Simulation summary

formula; symmetry; system; functional; remark; binding energy Eb in the most energetically favorable arrangement identified (positive values indicate attraction) [eV]
Cu; Fm3̄m; complex of an interstitial O atom and a substitutional P_Cu defect, supercell, N_sites = 108; PBEsol on rescaled r²SCAN geometries; not checked against measurements; 0.505